Simulation summary

crystal & system & method & thermochemical threshold energy at 0 K [eV] \\
\hline
the gas-phase dissociative ionization e⁻ + NEt3 → CH3CH2N(CH2CH2)CH2CH3 + H⁺ + 2 e⁻ & parent molecule: triethylamine & PBE0-D3(BJ)//ωB97X-D3(BJ) & 17.75 \\